First-principles data

Pd6AuZn2 in P42/mnm; r²SCAN; unscreened Drude plasma frequency ħω_p 4.14 eV; minimum unscreened plasma energy over polarizations 2.99 eV; −ε_1/ε_2 at 633 nm 0.42; solar-weighted absorptance of an optically thick sample 35 %; luminous transmittance T_lum for a 10 nm thin film 25 %; width of the photon-energy range with hyperbolic dispersion 0.00 eV
Ba3BiO in Pm-3m, cubic; r2SCAN+rVV10; unscreened Drude plasma frequency ħω_p 3.44 eV; lowest-energy plasmon 1.56 eV; width of the transparent region above the plasmon frequency 0.00 eV; solar-weighted absorptance of an optically thick sample 60 %; luminous transmittance T_lum for a 10 nm thin film 64 %; ⟨ε_2^inter⟩ (800–2500 nm) 8.1